formula; space group; method; magnetic moment per atom [μ_B/atom]
Sr₂HfSe₄; Pbca; r2SCAN+rVV10; 0.00
Nb₃Se₄; P6₃/m; r2SCAN; 0.00
Rh₃Cu; P4/nmm; r2SCAN; 0.00
Li₃VO₄; P-43m; r2SCAN+U; 0.00